crystal, functional, surface energy [J/m2], experimental value
alpha-Si3N4(10-10), DFT (r2SCAN), 3.01, Si3N4 (phase not stated): mean surface energy = 1.8 J/m² (clean powder surface)